Task: estimate the one-shot HSE06 on r2SCAN+rVV10 orbitals and geometries result for a free-standing (011) slab of polar orthorhombic (Pca21) HfO₂ with 8 cation layers (polar axis c, with 3 × (O replaced by 2 F) on each face per 37 Å² cell) (remark: not checked against measurements).
Answer: bulk energy of the parent phase with respect to monoclinic P21/c bulk 71.9 meV per cation

Task: estimate the r2SCAN+rVV10 result for a free-standing (110) film of 3 cation layers cut from polar orthorhombic (Pca21) ZrO2 (polar axis c, bare) (remark: not checked against measurements).
Answer: bulk energy of the parent phase with respect to monoclinic P21/c bulk 34.8 meV per cation

Task: estimate the PBEsol on r2SCAN+rVV10 geometries result for a free-standing (001) film of 6 cation layers cut from tetragonal (P42/nmc) Hf0.5Zr0.5O2 (indexed on a 3.6 × 3.6 × 5.2 Å cell, Hf and Zr in alternate planes, with 2 × (O replaced by 2 F) on each face per 26 Å² cell) (remark: not checked against measurements).
Answer: bulk energy of the parent phase with respect to monoclinic P21/c bulk 106.7 meV per cation